optB88-vdW//rev-vdW-DF2 predicts that the reaction Ir(MeCp)(chd)* → Ir(chd)* + (MeCp)* on Ir(111) precovered with 5.6 CO per nm² (1.61 nm² cell, chd: 1,3-cyclohexadiene) (remark: the same calculation in rev-vdW-DF2 missed its lab check on clean surfaces' barriers; any barrier to entering the layer is left out; DFT didn't follow the whole path) has a transition-state energy relative to the gas-phase reactant of -0.41 eV.
r2SCAN on r2SCAN+rVV10 geometries predicts that a surface Al atom (bonded to 8 Al, and to Ru of the adsorbate; 0.2 Å above the adsorbate-free surface's top heavy atom) beside the adsorbed product of the step RuCp2 → Ru(C5H5)* + C5H5* on clean (111) surface of aluminum (at a coverage of 0.91/nm²) (remark: the product may have lower forms) has a ground-state Bader charge of Al of 0.69 e and a Bader charge on core-ionised Al, counting the hole's positive charge of -0.70 e.
RPBE-D3//r2SCAN+rVV10 predicts that H₂/hydroxylated m-HfO₂(001), bridging OH density 7.6 nm⁻² (molecularly adsorbed at 0.95 per nm²) (remark: not checked against measurements) has an adsorption energy (negative if bound) of -0.13 eV.
r2SCAN+rVV10 predicts that one triplet O2 molecule in a-ZrO₂ (most stable site in a single supercell, center 1.92 Å from the nearest unperturbed host atom, shortest guest–host distance d(O–Zr) = 2.37 Å, static) (remark: a learned potential made the glass; the search can miss sites where the gas takes an electron or reacts) has an overall charge on the molecule by Bader partitioning of -0.20 e, a proportion of the isolated molecule's spin that remains localised on it of 0.90, an intramolecular bond length of 1.238 Å, a max. glass-atom displacement of 0.54 Å and a glass deformation energy E_def of 0.43 eV.
PBEsol predicts that triangular Rh_6 adatom clusters on the (111) surface of Rh (metallic rhodium) in Fm3̄m, No. 225 (one monolayer in height, in registry with no stacking fault, not reconstructed, 6×6 periodic cell, perimeter of type A steps (square microfacets) for one and type B steps (triangular microfacets) for the other) (remark: not checked against measurements; includes the corners and the periodic images) has an energy difference between A-step and B-step islands (EA − E_B) of 257 meV and an energy of the A-step island relative to the B-step island, per interatomic spacing along the perimeter of 24.7 meV.
r2SCAN on r2SCAN+rVV10 geometries predicts that a Si atom (bonded to C and 3 Cl, and to N of the surface) of intact adsorbed SiMeCl3 on clean TiN(100) (at a coverage of 0.86/nm²) (remark: at best metastable, as a reacted form is lower) has a ground-state Bader charge of Si of 2.79 e, a Bader charge on core-ionised Si, counting the hole's positive charge of 1.87 e and a screening electrons gained by the adsorbate with the core hole (Bader count, which overstates charge transfer) of 1.04.
r2SCAN gives an H atom (neighbours Ga at 1.63 Å (which has 3 O), Zn at 1.78 Å (3 O), In at 2.37 Å (4 O); nearest O at 2.69 and 2.90 Å) at an O vacancy holding two H (charge 0; as two H on metals; the missing O was bonded to 1 In, 1 Ga and 1 Zn; nearest metals Ga at 1.7 Å, Zn at 2.1 Å, In at 2.2 Å, Zn at 3.4 Å and Ga at 3.5 Å) in amorphous In-Ga-Zn oxide (In:Ga:Zn = 2:1:2) (remark: such values missed their lab check, which had only other elements; a learned potential made the glass) a ²H C_Q of 0.061 MHz and a ηQ of 0.50.
HSE06 gives the (Al(Si)–S(Si)) defect complex in diamond cubic silicon (total magnetic moment 0 μB for q = +1 and 1 μB for q = 0) a (+1/0) thermodynamic transition level above the valence band edge of 0.91 eV and a (+1/0) thermodynamic transition level below the conduction band edge of 0.23 eV.
harmonic transition-state theory on r2SCAN+rVV10//rev-vdW-DF2 gives COH(ads) → CO(ads) + H(ads) on tetragonal MoSi₂(110) (Mo/Si termination) (remark: the same calculation in rev-vdW-DF2 missed its lab check on barriers) a log10 of the forward rate constant in s⁻¹ at 200 °C of 3.2, a log10 of the forward rate constant in s⁻¹ at 300 °C of 4.9, a log10 of the forward rate constant in s⁻¹ at 400 °C of 6.1 and a log10 of the reverse rate constant in s⁻¹ at 300 °C, per site at unit coverages of -3.4.
r2SCAN on HSE06 geometries predicts that the point defect Ru(Al) in α-aluminium oxide in R3̄c, No. 167 (charge -2, spin 1/2, about C1 symmetry, nucleus: O with 4 Al at 1.79 to 2.09 Å, 4.31 Å from the atom with the most spin) (remark: this charge is never the stable one; in a test radical the isotropic part was over 25% off the all-electron value) has an a_iso(¹⁷O) of -6.79 MHz and an anisotropic ¹⁷O hyperfine coupling constant b (A∥ = a + 2b) of -0.46 MHz.
RPBE//rev-vdW-DF2 predicts that Co(CH₂CHCH₂)(CO)₃* on Co/Si-terminated CoSi(100) precovered with 2.6 N(CH₃)₂/nm² (surface cell area 1.56 nm²) (remark: the same calculation in rev-vdW-DF2 missed its lab check on clean surfaces; an adsorbed state may be short-lived) has an adsorption energy E_ads (negative = bound) of 0.61 eV and an adsorption energy difference from the bare surface (positive if weaker) of 0.78 eV.
r2SCAN+rVV10 + harmonic transition-state theory on rescaled rev-vdW-DF2 geometries and vibrations predicts that B diffusion into the Cu(100) surface (B at 1.7 at./nm², from its strongest binding site on the surface to its strongest within 2.15 Å below it) (remark: not checked against measurements) has a log₁₀[k(200 °C)/s⁻¹] of 6.2, a log₁₀[k(300 °C)/s⁻¹] of 7.4 and a log₁₀[k(400 °C)/s⁻¹] of 8.2.